DFT results

* O3 on hexagonal La2O3(0001) after fluorination, bearing 15.0 F per square nanometre, coverage 0.83 per nm², intact: ωB97M-V//r2SCAN+rVV10 (remark: not checked against measurements; one of several forms of this termination; the surface is metastable, as it has a lower form; a bond of the surface opens) adsorption energy, defined as E(adsorbate/surface) − E(surface) − E(free adsorbate) -0.45 eV
* CF4 on aminated monoclinic-phase HfO2(001), 3.8 μ₂-NH2 and 3.8 μ₂-OH per nm², coverage 0.95 per nm², intact: rev-vdW-DF2//r2SCAN+rVV10 (remark: not checked against measurements; the surface is metastable, as it has a lower form) adsorption energy, defined as E(adsorbate/surface) − E(surface) − E(free adsorbate) -0.19 eV
* Ni(iPr-dad)2 adsorbed on Al/Ni-terminated NiAl(110) precovered with 4.9 C2H5 per nm², 1.64 nm² cell, iPr-dad: 1,4-diisopropyl-1,4-diazabutadiene: rev-vdW-DF2 (remark: this method missed its lab check on clean surfaces) energy of adsorption (negative = exothermic) -0.78 eV, change in adsorption energy relative to the clean surface (positive = weaker binding) 0.38 eV
* RuCp2 adsorbed on TiN(111), with a full layer of F in the places of the next N, coverage 1.08 per nm², intact: r2SCAN+rVV10 (remark: not checked against measurements; an idealized termination) adsorption energy, defined as E(adsorbate/surface) − E(surface) − E(free adsorbate) -0.47 eV
* H2O2(ads) on Pt(111): optB88-vdW//rev-vdW-DF2 (remark: the same calculation in rev-vdW-DF2 missed its lab check; some starts fell apart, so it may be short-lived) energy of adsorption (negative = exothermic) -0.52 eV, formation energy referenced to gas-phase H2O and H2 2.88 eV
* C2H4 adsorbed on the bare (111) facet of Al, coverage 0.91 per nm², intact: rev-vdW-DF2 (remark: the same calculation in r2SCAN+rVV10 missed its lab check) adsorption energy, defined as E(adsorbate/surface) − E(surface) − E(free adsorbate) -0.50 eV
* Co(CH2CHCH2)(CO)3 on the Co/Si-terminated (100) surface of CoSi at an initial Cl coverage of 6.4 atoms nm⁻², 1.56 nm² cell: rev-vdW-DF2 (remark: this method missed its lab check on clean surfaces; the surface itself rearranges; the layer rearranges into a higher form than its reference, and a lower one may exist) energy of adsorption (negative = exothermic) -0.64 eV
* adsorbed HCOOH on Ru(10-15) with preadsorbed CO at 8.9 per nm², 1.35 nm² cell: optB88-vdW//rev-vdW-DF2 (remark: the same calculation in rev-vdW-DF2 missed its lab check on clean surfaces; the layer rearranges into a higher form than its reference, and a lower one may exist; the search may have missed a lower arrangement of the layer) energy of adsorption (negative = exothermic) -0.88 eV
* SiClI3 adsorbed on the (110) facet of tetragonal-phase MoSi2 terminated by molybdenum and silicon: r2SCAN+rVV10//rev-vdW-DF2 (remark: the same calculation in rev-vdW-DF2 missed its lab check) energy of adsorption (negative = exothermic) -3.00 eV, ΔE_form (ref. HCl(g), SiH4(g), HI(g), H2(g)) -5.86 eV
* H2(ad) on a Mo(110) slab preloaded with 2.3 acac ligands per nm², 1.75 nm² cell, acac: acetylacetonate: rev-vdW-DF2 (remark: this method missed its lab check on clean surfaces; the layer has a lower arrangement that the search missed) energy of adsorption (negative = exothermic) -0.40 eV
* SiH(NMe2)3 adsorbed on fluorinated rutile TiO2(110), with 5.2 terminal F and 5.2 bridging F per nm², coverage 0.87 per nm², intact: RPBE-D3//r2SCAN+rVV10 (remark: not checked against measurements; its spin isn't that in which it was relaxed; the gap nearly closes, so it's sensitive to the cell and method; depends on the slab's thickness; the surface is metastable, as it has a lower form; at best metastable, as a reacted form is lower in r2SCAN+rVV10) adsorption energy, defined as E(adsorbate/surface) − E(surface) − E(free adsorbate) -1.20 eV
* XeF2 on Ge(100)(2×1) with a single OH and a single H on each dimer, the OH groups aligned on one side of the row, coverage 0.78 per nm², intact: r2SCAN+rVV10 (remark: not checked against measurements; at best metastable, as a reacted form is lower in r2SCAN+rVV10) adsorption energy, defined as E(adsorbate/surface) − E(surface) − E(free adsorbate) -0.47 eV
* SF6 on suspended monolayer hexagonal BN, coverage 0.74 per nm², intact: HSE06-D3//r2SCAN+rVV10 (remark: not checked against measurements) adsorption energy, defined as E(adsorbate/surface) − E(surface) − E(free adsorbate) -0.20 eV
* WF6 adsorbed on α-quartz SiO2(0001) with 9.7 F per nm², coverage 0.70 per nm², intact: ωB97M-V//r2SCAN+rVV10 (remark: not checked against measurements) adsorption energy, defined as E(adsorbate/surface) − E(surface) − E(free adsorbate) -0.28 eV
* Si2H6 adsorbed on Ni/Si-terminated NiSi(111) precovered with 2.6 PF3 per nm², 1.16 nm² cell: optB88-vdW//rev-vdW-DF2 (remark: the same calculation in rev-vdW-DF2 missed its lab check on clean surfaces) energy of adsorption (negative = exothermic) -0.50 eV
* (CH3)3CNH2* on Rh(111) bearing 2.5 pre-adsorbed N,N′-dimethylacetamidinate (Me-amd) ligands per nm², 1.57 nm² cell, Me-amd: N,N'-dimethylacetamidinate: rev-vdW-DF2 (remark: this method missed its lab check on clean surfaces) energy of adsorption (negative = exothermic) -1.07 eV
* Al(CH3)Cl2 adsorbed on Al/Cu-terminated θ-CuAl2(101): optB88-vdW//rev-vdW-DF2 (remark: the same calculation in rev-vdW-DF2 missed its lab check) energy of adsorption (negative = exothermic) -1.44 eV, formation energy ΔEf with respect to solid aluminum and gaseous CH4, HCl and H2 -3.22 eV
* TiCl3/Al-terminated Al3Ti(110) with an C precoverage of 10.7 nm⁻², 1.4 nm² cell: optB88-vdW//rev-vdW-DF2 (remark: the same calculation in rev-vdW-DF2 missed its lab check on clean surfaces; the surface itself rearranges; a ligand has nearly left the adsorbed molecule; the layer has a lower arrangement that the search missed; may include a further rebuilding of the surface) energy of adsorption (negative = exothermic) -4.43 eV
* PF3 adsorbed on the Al(CH3)-precovered (5.9 nm⁻²), Al/Rh-terminated RhAl(110) surface, 1.01 nm² cell: r2SCAN+rVV10//rev-vdW-DF2 (remark: the same calculation in rev-vdW-DF2 missed its lab check on clean surfaces; the layer rearranges into a higher form than its reference, and a lower one may exist) energy of adsorption (negative = exothermic) -1.37 eV, change in adsorption energy relative to the clean surface (positive = weaker binding) 0.77 eV
* HCOOH adsorbed on Cl-terminated Si(111), with one Cl on each top Si atom, coverage 0.87 per nm², intact: r2SCAN+rVV10 (remark: not checked against measurements) adsorption energy, defined as E(adsorbate/surface) − E(surface) − E(free adsorbate) -0.23 eV
* GeH4 on hydroxylated β-Ga2O3(010) carrying 5.8 on-top and 5.8 bridging OH groups per square nanometre, coverage 0.73 per nm², intact: RPBE-D3//r2SCAN+rVV10 (remark: not checked against measurements) adsorption energy, defined as E(adsorbate/surface) − E(surface) − E(free adsorbate) -0.28 eV
* CF4 on fluorinated rutile SnO2(110) (4.7 terminal F and 4.7 bridging F per nm²), coverage 0.78 per nm², intact: r2SCAN+rVV10 (remark: not checked against measurements; depends on the slab's thickness) adsorption energy, defined as E(adsorbate/surface) − E(surface) − E(free adsorbate) -0.25 eV
* Ir(CH2CHCH2)(CO)3 adsorbed on Ir(211) precovered with 5.5 H per nm², 1.82 nm² cell: RPBE//rev-vdW-DF2 (remark: the same calculation in rev-vdW-DF2 missed its lab check on clean surfaces; an adsorbed state may be short-lived; it may split as it lands) energy of adsorption (negative = exothermic) -1.11 eV, change in adsorption energy relative to the clean surface (positive = weaker binding) 0.61 eV
* Al(CH3)2F adsorbate on the Al/Ru-terminated RuAl(110) facet: r2SCAN+rVV10//rev-vdW-DF2 (remark: the same calculation in rev-vdW-DF2 missed its lab check; some starts fell apart, so it may be short-lived; the slab's lower magnetic state isn't used) energy of adsorption (negative = exothermic) -2.08 eV, formation energy ΔEf with respect to solid aluminum and gaseous CH4, HF and H2 -2.07 eV